DFT results

Formula & Symmetry & System & Theory & a [Å] & Unit-cell parameter b [Å] & Lattice parameter c [Å] & Density [g/cm3] & ⟨dNN⟩ [Å] & min. O–1NN distance [Å] \\
\hline
ZrTi₃O₈ & C222 & +2.4% (010) biaxial strain & PBE & 5.574 & 9.705 & 5.582 & 3.990 & 1.987 & 1.957 \\